First-principles data

| Compound | Case | Theory | Ionization potential (IP) [eV] |
|---|---|---|---|
| molybdenum sulfide (MoS2) | two-dimensional structure, two layers, turned 180°, S over Mo | HSE03 | 5.75 |